1. ordered NbPtS3Te0.5Se0.5 (space group Cm, no. 8): HSE06+D3(BJ) average DOS within approximately ±0.4 eV of the Fermi level 0.181 states/eV per atom, ΔE_mix vs. Pm NbPtS3Se and Pm NbPtS3Te -7.385 meV per atom
2. ordered Sc2CuGa0.5Al0.5 (space group R-3m, no. 166), neutral point defect V_Sc (14-fold site), 32-site supercell, all Δμ = 0 relative to the elemental phases: r2SCAN E_form 2.36 eV